Neutral gallium on the vanadium site (site 2 of 2) in GaNV₃ in #63 (30-site supercell, all Δμ = 0 relative to the elemental phases) was studied in DFT (r2SCAN), where its ΔEf equals 2.21 eV. Within hybrid DFT (HSE06), a neutral iridium vacancy defect in Co₄IrTa in #216 (24-site supercell, all Δμ = 0 relative to the elemental phases) (remark: doubtful: it includes the strain energy of another functional's geometry) is found to have a ΔEf of 2.93 eV. Within PET-OMat-S (machine-learned potential), a neutral Mn-on-Ir antisite in VMnIrNi in Pmmm (32-atom cell, from the pure elements) is found to have a ΔEf of 1.07 eV. Within hybrid DFT (HSE06), neutral silver on the cobalt site in AgCo₄Se₈ in #119 (26-site supercell, all Δμ = 0 relative to the elemental phases) (remark: doubtful: it includes the strain energy of another functional's geometry) is found to have a ΔEf of 1.77 eV. Within MACE-MPA-0 (machine-learned potential), neutral arsenic on the boron site in AsB₂Ta₃ in #194 (36-site supercell, all Δμ = 0 relative to the elemental phases) is found to have a ΔEf of 1.86 eV. A neutral Ba vacancy in Ba2LuIrO6 in Fm-3m (30-atom cell, from the pure elements) was studied in MACE-MPA-0 (machine-learned potential), where its ΔEf equals 6.32 eV. A neutral titanium vacancy defect in MgPd₄Ti₂Zn in #166 (32-site supercell, all Δμ = 0 relative to the elemental phases) was studied in DFT (PBEsol), where its ΔEf equals 2.01 eV. Within WC, the neutral boron interstitial in AuNiSb in #216 (24-site supercell, all Δμ = 0 relative to the elemental phases) (remark: doubtful: it includes the strain energy of another functional's geometry) is found to have a ΔEf of 1.87 eV. A neutral tin vacancy defect (next to 4 Si) in Ge₂Si₄Sn in #44 (28-site supercell, all Δμ = 0 relative to the elemental phases) was studied in DFT (r2SCAN) (remark: doubtful: a label or description may not fit the structure that was computed), where its ΔEf equals 2.11 eV. A neutral Pt-on-Co antisite in FeCoPt2 in Cm (36-atom cell, from the pure elements) was studied in DFT (r2SCAN) (remark: doubtful: this method may have relaxed the cell to another structure than the given one), where its ΔEf equals 0.22 eV. Neutral aluminum on the gold site in AlAu₂Zr₃ in #141 (48-site supercell, all Δμ = 0 relative to the elemental phases) was studied in r2SCAN+D3(BJ)-ATM, where its ΔEf equals -0.12 eV. Neutral rhodium on the copper site (4-fold site) in Cu₃Rh₃S₈ in #166 (28-site supercell, all Δμ = 0 relative to the elemental phases) was studied in SevenNet-l3i5 (machine-learned potential), where its ΔEf equals -0.47 eV. Within PET-OMat-S (machine-learned potential), a neutral platinum vacancy defect (site 3 of 4) in Fe₂Pt₉Sc in #123 (24-site supercell, all Δμ = 0 relative to the elemental phases) (remark: not the ground state) is found to have a ΔEf of 1.60 eV. Within DFT (r2SCAN), a neutral Hf-on-Al antisite in HfAuAl in F-43m (48-atom cell, from the pure elements) is found to have a ΔEf of 2.99 eV. Within PET-OMat-S (machine-learned potential), neutral iridium on the platinum site (next to 6 Ir, 2 Pt and 4 Ti) in Ir₃Pt₃Ti₂ in #47 (32-site supercell, all Δμ = 0 relative to the elemental phases) is found to have a ΔEf of 0.09 eV. A neutral gallium vacancy defect in GaNScY₂ in #123 (30-site supercell, all Δμ = 0 relative to the elemental phases) was studied in SevenNet-l3i5 (machine-learned potential), where its ΔEf equals 1.08 eV. Neutral palladium on the selenium site (site 1 of 3) in Nb₂PdSe₆ in #12 (45-site supercell, all Δμ = 0 relative to the elemental phases) was studied in r2SCAN+D3(BJ), where its ΔEf equals 2.13 eV. Neutral hafnium on the copper site in AlCu₄Hf in #216 (48-site supercell, all Δμ = 0 relative to the elemental phases) was studied in OFR2 (remark: doubtful: it includes the strain energy of another functional's geometry), where its ΔEf equals 1.57 eV. Within DFT (PBEsol), neutral selenium on the tellurium site in Al₂Se₂SrTe₂ in #66 (28-site supercell, all Δμ = 0 relative to the elemental phases) is found to have a ΔEf of -0.76 eV. A neutral cobalt vacancy defect in CoMgRuV in #216 (32-site supercell, all Δμ = 0 relative to the elemental phases) was studied in hybrid DFT (HSE06) (remark: doubtful: it includes the strain energy of another functional's geometry), where its ΔEf equals 2.36 eV. Within hybrid DFT (HSE06), a neutral oxygen vacancy defect (2-fold site) in Bi₂NaO₆Ta in #146 (40-site supercell, all Δμ = 0 relative to the elemental phases) (remark: doubtful: it includes the strain energy of another functional's geometry) is found to have a ΔEf of 4.84 eV. A neutral vanadium vacancy defect in AuMoV₂ in #123 (32-site supercell, all Δμ = 0 relative to the elemental phases) was studied in DFT (PBEsol), where its ΔEf equals 1.92 eV. Neutral iridium on the rhodium site in BaIrP₂Rh in #119 (25-site supercell, all Δμ = 0 relative to the elemental phases) was studied in DFT (PBEsol), where its ΔEf equals 0.38 eV. Within PET-MAD-S 1.6 (machine-learned potential), a neutral Sb vacancy (site 3 of 4) in In3Ga4Sb7 in I-4m2 (28-atom cell, from the pure elements) is found to have a ΔEf of 3.47 eV. Neutral lead on the calcium site (site 1 of 2) in Ca₂O₆PbZr in #146 (40-site supercell, all Δμ = 0 relative to the elemental phases) was studied in hybrid DFT (HSE06), where its ΔEf equals 4.72 eV. The neutral hydrogen interstitial in O3-NaS₂Ti (28-site supercell, all Δμ = 0 relative to the elemental phases) was studied in rev-vdW-DF2 (remark: doubtful: it includes the strain energy of another functional's geometry), where its ΔEf equals 1.07 eV. Within r2SCAN+rVV10, a neutral selenium vacancy defect (site 1 of 7) in SSe₇TaW₃ in #6 (24-site supercell, all Δμ = 0 relative to the elemental phases) is found to have a ΔEf of 3.48 eV. Within DFT (r2SCAN), a neutral palladium vacancy defect in Br₄KPdRb in #47 (28-site supercell, all Δμ = 0 relative to the elemental phases) is found to have a ΔEf of 2.92 eV. Within DFT (PBEsol), a neutral Ru-on-W antisite (site 1 of 3) in W3MoRu12 in Pmm2 (32-atom cell, from the pure elements) is found to have a ΔEf of 0.10 eV. A neutral titanium vacancy defect in N₄TaTi₄ in #87 (36-site supercell, all Δμ = 0 relative to the elemental phases) was studied in DFT (PBEsol), where its ΔEf equals 4.01 eV. A neutral arsenic vacancy defect (next to 3 Ga and 1 In) in AsGaInSb in #1 (32-site supercell, all Δμ = 0 relative to the elemental phases) was studied in DFT (r2SCAN) (remark: doubtful: a label or description may not fit the structure that was computed), where its ΔEf equals 2.88 eV. Within PET-OMat-S+D3(BJ) (machine-learned potential), neutral indium on the sulfur site (site 2 of 4) in Ga₃InS₄ in #160 (32-site supercell, all Δμ = 0 relative to the elemental phases) is found to have a ΔEf of 2.69 eV.